Simulation summary

Within r2SCAN+rVV10, a free-standing (001) film of 6 cation layers cut from tetragonal (P42/nmc) Hf0.5Zr0.5O2 (indexed on a 3.6 × 3.6 × 5.2 Å cell, Hf and Zr in alternate planes, with 1 HCl taken up on each face per 26 Å² cell) (remark: not checked against measurements; the film left that phase as it relaxed, and what it became depends on the search) is found to have a slab energy in excess of the bulk crystal and free HCl at 0 K, divided by the total area of both surfaces of 0.409 J m⁻², an energy with respect to the bulk monoclinic (P21/c) phase and isolated HCl at 0 K of 203.5 meV per cation and a reaction energy per HCl taken up by the bare film (negative if exothermic) of -2.070 eV.

Within r2SCAN on r2SCAN+rVV10 geometries, a Pca2_1 HfO₂ (011) slab in vacuum (8 cation layers) (polarization along c, H₂O adsorbed on both sides, 4 per side per 37 Å² surface cell) (remark: not checked against measurements; includes the effect of the field from its faces' net charge) is found to have a slab energy in excess of the bulk crystal and free H₂O at 0 K, divided by the total area of both surfaces of -0.319 J m⁻² and an energy with respect to the bulk monoclinic (P21/c) phase and isolated H₂O at 0 K of -30.7 meV per cation.